DFT results

freestanding (101)-oriented tetragonal HfO2 (P42/nmc) thin film with a thickness of 6 cation layers, indexed on a 3.6 × 3.6 × 5.2 Å cell, bare, doped with 1 Si for Hf per 45 Å² cell, dopants in the second cation layer; r2SCAN+rVV10 (remark: not checked against measurements; the k-mesh can miss a band edge); ionisation energy (face near the dopants) 7.34 eV; ionisation energy (far face) 7.16 eV; electron affinity (face near the dopants) 2.70 eV; electron affinity (far face) 2.52 eV; theoretical band gap (counting any surface states) 4.64 eV
a free-standing (001) film of 6 cation layers cut from polar orthorhombic (Pca21) Hf0.5Zr0.5O2, polar axis c, Hf and Zr in alternate planes, with 3 H2O taken up on each face and 1 × (H⁺ taken off on the positive face and H⁺ added on the negative face) per 26 Å² cell; one-shot HSE06 on r2SCAN+rVV10 orbitals and geometries (remark: this method missed its lab check; some molecules are loosely bound and turn easily; sensitive to the arrangement of H; the k-mesh can miss a band edge); ionisation energy (from the bulk band edge, polarization's positive face) 7.10 eV; ionisation energy (from the bulk band edge, polarization's negative face) 6.16 eV
a free-standing (010) film of 7 cation layers cut from monoclinic (P21/c) ZrO2, bare; HSE06 on r2SCAN+rVV10 geometries (remark: this method missed its lab check; the k-mesh can miss a band edge); ionisation energy (from the bulk band edge, mean of both faces) 8.82 eV
isolated slab with 6 metal-atom layers built from bulk antipolar Pbca HfO2 in the (100) orientation, indexed on a 10.0 × 5.2 × 5.0 Å cell, with 1 × (O added as a peroxide) on each face per 26 Å² cell; HSE06 on r2SCAN+rVV10 geometries (remark: not checked against measurements; the k-mesh can miss a band edge); ionisation energy (mean of both faces) 8.19 eV; electron affinity (mean of both faces) 2.61 eV; theoretical band gap (counting any surface states) 5.58 eV
cubic MgO (100) slab model (rock salt, Fm-3m, 4 cation layers, no substrate), bare; one-shot HSE06 on r2SCAN+rVV10 orbitals and geometries (remark: not checked against measurements; the k-mesh can miss a band edge); ionisation energy (mean of both faces) 6.26 eV; electron affinity (mean of both faces) 1.24 eV; theoretical band gap (counting any surface states) 5.02 eV
unsupported ultrathin film of rutile-phase TiO2 (P42/mnm) consisting of 5 cation planes parallel to (001), bare; one-shot HSE06 on r2SCAN+rVV10 orbitals and geometries (remark: this method missed its lab check; the k-mesh can miss a band edge); ionisation energy (from the bulk band edge, mean of both faces) 6.34 eV
isolated slab of 5 cation layers cleaved from bulk Fm-3m fluorite CeO2 parallel to (111), with 5 H2O taken up on each face per 51 Å² cell; one-shot HSE06 on r2SCAN+rVV10 orbitals and geometries (remark: this method missed its lab check; some molecules are loosely bound and turn easily; sensitive to the arrangement of H; the k-mesh can miss a band edge); ionisation energy (from the bulk band edge, mean of both faces) 6.83 eV